According to rMGGAC, NaGeBiTe₃ [P3m1] (+2% uniaxial strain along [0001], other dimensions held) has a computed direct band gap of 1.739 eV. In the lab, InN (wurtzite, P63mc) shows a band gap of 0.7 eV (298 K, approximate). At the HSE level, InN [P42/mnm] shows a computed band gap of 0.84 eV.